{"formula": "antiparallel two-layer stack with H-MoTe2 below, SnS2 above and atomic planes ordered AbA AcB from the bottom up", "case": "sites lettered from the bottom, anions in capitals, strained to a common lattice", "xc": "DFT-LDA", "remark": "not checked against measurements", "energy relative to AbA BaC stacking [meV per unit cell]": 97.70, "interlayer spacing between the facing atomic planes [Å]": 3.864, "electrostatic potential step (vacuum above minus below) [mV]": -118.0}
{"formula": "Co substituting for Ni at the Σ3 (112)[1-10] symmetric tilt grain boundary in NiAl with the CsCl structure", "case": "most stable site, one solute atom per 0.80 nm²", "xc": "r2SCAN meta-GGA", "shortest Co-Al distance from the solute [Å]": 2.44, "shortest Co-Ni distance from the solute [Å]": 2.85, "Hirshfeld magnetic moment of the Co solute [μB]": 1.09, "Voronoi volume of the Co solute [Å³]": 11.7}
{"formula": "Ta(NMe2)5 adsorbed on bare MgO(100)", "case": "coverage 0.71 per nm², intact", "xc": "ωB97M-V//r²SCAN+rVV10", "remark": "not checked against measurements", "adsorption energy (negative if bound) [eV]": -1.01}
{"formula": "O site occupied by H in a stack of amorphous SiO2 between two TaN(001) contacts with an extra 4.0 O per nm²", "case": "2.6 Å from the electrode's outer plane at interface 1, at a site bonded to 1 Si + 1 Ta, 8.0×10¹³ per cm²", "xc": "r2SCAN meta-GGA", "remark": "one site in one model", "number of Bader electrons that the electrode gains from the defect": 0.56, "length of the H atom's shortest bond, to Si [Å]": 1.49, "Bader charge of the H atom [e]": -0.72}